First-principles data

Crystal	Space group	System	Method	Remark	A_iso(⁶⁹Ga) [MHz]	Ga-69 dipolar hyperfine constant A_dip (A∥ = A_iso + 2A_dip) [MHz]
wurtzite GaN	P63mc	Mn on Ga's site next to O on N's site, charge +1, spin 2, about Cs symmetry, nucleus: Ga with 4 N at 1.93 to 1.95 Å, 3.23 Å from the atom with the most spin, mean of 2 alike	DFT-HSE06	the isotropic part lacks core polarization	15.4	1.12